DFT results

Calculations on MnPd4Au in Cmmm, No. 65 with DFT (r2SCAN) yield an elastic constant (C44) of 80.1 GPa, an elastic constant (C55) of 80.6 GPa and an elastic constant (C66) of 81.7 GPa. With DFT (r2SCAN), we obtain for ZrNb2Mo in Immm, No. 71 an elastic constant (C44) of 74.3 GPa, an elastic constant (C55) of 58.3 GPa and an elastic constant (C66) of 13.4 GPa. With DFT (r2SCAN), we obtain for LuB2C in Pbam an elastic constant (C11) of 475 GPa, an elastic constant (C12) of 117 GPa, an elastic constant (C13) of 54.3 GPa, an elastic constant (C22) of 584 GPa, an elastic constant (C23) of 59.2 GPa and an elastic constant (C33) of 310 GPa. With DFT (r2SCAN), we obtain for La3Ge2Si2 in C2/m, No. 12 an elastic constant (C11) of 147 GPa, an elastic constant (C12) of 27.1 GPa, an elastic constant (C13) of 36.9 GPa, an elastic constant (C22) of 120 GPa, an elastic constant (C23) of 56.7 GPa and an elastic constant (C33) of 131 GPa. Calculations on Sr3FeSbO7 in I4mm, No. 107 with r²SCAN+U yield an elastic constant (C11) of 259 GPa, an elastic constant (C12) of 70.2 GPa, an elastic constant (C13) of 74.9 GPa, an elastic constant (C33) of 151 GPa, an elastic constant (C44) of 62.1 GPa and an elastic constant (C66) of 83.3 GPa. With DFT (r2SCAN), we obtain for VO(AsO4) (vanadyl arsenate) in Cc, No. 9 an elastic constant (C44) of 29.2 GPa, an elastic constant (C55) of 48.4 GPa, an elastic constant (C66) of 54.5 GPa, an elastic constant (C15) of -48.6 GPa, an elastic constant (C25) of -5.7 GPa and an elastic constant (C35) of -27.8 GPa. Calculations on SrSnS3 in Pnma, No. 62 with DFT (r2SCAN) yield an elastic constant (C11) of 67.2 GPa, an elastic constant (C12) of 37.7 GPa, an elastic constant (C13) of 47.3 GPa, an elastic constant (C22) of 117 GPa, an elastic constant (C23) of 33.0 GPa and an elastic constant (C33) of 93.8 GPa. Calculations on Y5PdAu4 in P4/mmm, No. 123 with DFT (r2SCAN) yield an elastic constant (C11) of 141 GPa, an elastic constant (C12) of 70.5 GPa, an elastic constant (C13) of 74.2 GPa, an elastic constant (C33) of 138 GPa, an elastic constant (C44) of 32.2 GPa and an elastic constant (C66) of 34.7 GPa.